{"formula": "ZnInGaO₄", "sg": "R3m", "case": "Zn 2p3/2 XPS peak", "xc": "HSE", "binding energy relative to the valence band maximum [eV]": 1016.00}
{"formula": "α-Bi₂O₂(SeO₃)", "case": "Se 3d5/2 XPS peak", "xc": "HSE", "binding energy relative to the valence band maximum [eV]": 55.80}
{"formula": "Ag₃SbBr₂F₆", "sg": "C2/m", "case": "Br 3d5/2 XPS peak", "xc": "HSE", "binding energy relative to the valence band maximum [eV]": 67.01}
{"formula": "YScO₃", "sg": "Imma", "case": "O 1s XPS peak", "xc": "HSE", "binding energy relative to the valence band maximum [eV]": 526.55}
{"formula": "BaTi₂O₅", "sg": "Pnma", "case": "O 1s XPS peak, reference: IrO2, in space group 136", "xc": "r²SCAN", "binding energy relative to the valence band maximum [eV]": 527.64, "ΔBE [eV]": -2.36, "initial-state CLS [eV]": -3.66, "screening correction to the initial-state core-level shift [eV]": 1.30}
{"formula": "sulvanite-type Cu₃TaS₄", "sg": "P4̄3m", "case": "Ta 4f XPS peak, reference: tantalum, in space group 229", "xc": "r²SCAN", "binding energy relative to the valence band maximum [eV]": 23.36, "ΔBE [eV]": 1.76, "initial-state CLS [eV]": 0.82, "screening correction to the initial-state core-level shift [eV]": 0.94}
{"formula": "Tl₃ThBr₇", "sg": "Cm", "case": "Th 4f XPS peak, reference: thorium, in space group 225", "xc": "r²SCAN", "binding energy relative to the valence band maximum [eV]": 333.56, "ΔBE [eV]": 0.46, "initial-state CLS [eV]": -0.82, "screening correction to the initial-state core-level shift [eV]": 1.28}
{"formula": "BiTa₇O₁₉", "sg": "P6̄c2", "case": "Ta 4f7/2 XPS peak", "xc": "HSE", "binding energy relative to the valence band maximum [eV]": 23.01}
{"formula": "delafossite LaCuO2", "sg": "R-3m", "case": "Cu 2p3/2 core level", "xc": "HSE", "binding energy relative to the valence band maximum [eV]": 929.22}
{"formula": "InGaO₃ II", "case": "O 1s XPS peak", "xc": "HSE", "binding energy relative to the valence band maximum [eV]": 526.71}
{"formula": "orthorhombic ZrMo₂O₈", "case": "O 1s XPS peak", "xc": "HSE", "binding energy relative to the valence band maximum [eV]": 526.55}
{"formula": "MgZnSi2P4", "sg": "I-4", "case": "P 2p core level, reference: CoP, in space group 62", "xc": "r²SCAN", "binding energy relative to the valence band maximum [eV]": 127.65, "ΔBE [eV]": -1.85, "initial-state CLS [eV]": -2.51, "screening correction to the initial-state core-level shift [eV]": 0.66}
{"formula": "hexagonal GdInO₃", "case": "In 3d5/2 XPS peak", "xc": "HSE", "binding energy relative to the valence band maximum [eV]": 439.48}
{"formula": "β-ZnP2", "sg": "P21/c", "case": "P 2p3/2 core level", "xc": "HSE", "binding energy relative to the valence band maximum [eV]": 129.04}
{"formula": "In₇AlP₈", "sg": "F4̄3m", "case": "Al 2p XPS peak, reference: aluminium, in space group 225", "xc": "r²SCAN", "binding energy relative to the valence band maximum [eV]": 72.99, "ΔBE [eV]": 0.29, "initial-state CLS [eV]": -0.43, "screening correction to the initial-state core-level shift [eV]": 0.72}
{"formula": "Cs2AgNbSe4", "sg": "Fddd", "case": "Ag 3d5/2 core level", "xc": "HSE", "binding energy relative to the valence band maximum [eV]": 365.43}
{"formula": "Ag₂In₂TeS₃", "sg": "C2", "case": "Ag 3d5/2 XPS peak", "xc": "HSE", "binding energy relative to the valence band maximum [eV]": 365.06}
{"formula": "cubic perovskite CaTiO₃", "case": "O 1s XPS peak", "xc": "HSE", "binding energy relative to the valence band maximum [eV]": 526.54}
{"formula": "Gd₂CuO₄", "sg": "I4/mmm", "case": "O 1s XPS peak, reference: IrO2, in space group 136", "xc": "r²SCAN", "binding energy relative to the valence band maximum [eV]": 528.20, "ΔBE [eV]": -1.80, "initial-state CLS [eV]": -2.86, "screening correction to the initial-state core-level shift [eV]": 1.07}
{"formula": "AgMg₂AlSe₄", "sg": "I4̄2m", "case": "Mg 2p3/2 XPS peak", "xc": "HSE", "binding energy relative to the valence band maximum [eV]": 49.22}
{"formula": "TiSn2O4", "sg": "P42/mbc", "case": "Sn 3d core level, reference: white tin, in space group 141", "xc": "r²SCAN", "binding energy relative to the valence band maximum [eV]": 485.39, "ΔBE [eV]": 0.49, "initial-state CLS [eV]": -0.99, "screening correction to the initial-state core-level shift [eV]": 1.48}
{"formula": "SrCuO2", "sg": "Cmcm", "case": "O 1s core level", "xc": "HSE", "binding energy relative to the valence band maximum [eV]": 527.08}
{"formula": "perovskite YVO₃", "sg": "Pnma", "case": "O 1s XPS peak", "xc": "HSE", "binding energy relative to the valence band maximum [eV]": 528.32}
{"formula": "Sr₂Nb₂O₇", "sg": "Cmcm", "case": "O 1s XPS peak, reference: IrO2, in space group 136", "xc": "r²SCAN", "binding energy relative to the valence band maximum [eV]": 527.89, "ΔBE [eV]": -2.11, "initial-state CLS [eV]": -3.41, "screening correction to the initial-state core-level shift [eV]": 1.30}